tetragonal scheelite LuNbO4 by LDA (remark: doubtful: it includes the strain energy of another functional's geometry) => E_form -3.44 eV/atom
LaYCu2 in Fm-3m by r²SCAN+SOC => E_form -0.16 eV/atom
Ru2AlCu in R-3m by HSE06 => E_form -0.02 eV/atom
MgP4O8 in P-1 by PBEsol => E_form -1.51 eV/atom